DFT results

Crystal & Space group & Functional & Magnetic moment [μB per atom] \\
\hline
Sn$_{4}$YAs$_{5}$ & No. 87 & r2SCAN meta-GGA & 0.0 \\
Sn$_{3}$Ir$_{2}$RuAc$_{3}$ & No. 189 & BEEF-vdW & 0.0 \\
RhReHf$_{2}$ & No. 225 & GGA-PBEsol & 0.0 \\
BaCuGe & P63/mmc & r2SCAN meta-GGA & 0.0 \\
BeThLaSi$_{3}$ & No. 25 & r²SCAN+rVV10 & 0.0 \\
InS3 & C2 & HSE06 hybrid DFT & 0.0 \\
BiSb$_{2}$O$_{4}$I & No. 123 & r2SCAN meta-GGA & 0.0 \\
ZrCs$_{2}$O$_{3}$ & No. 63 & r²SCAN+rVV10 & 0.0 \\